Computed values

Task: estimate the DFT-PBEsol result for Ag at the Σ5 (310)[001] symmetric tilt grain boundary in fcc Rh (one solute atom per 0.91 nm²) (remark: the same calculation in r2SCAN missed its lab check).
Answer: E$_{seg}$,min (from a bulk Rh substitutional site, negative if bound) -0.72 eV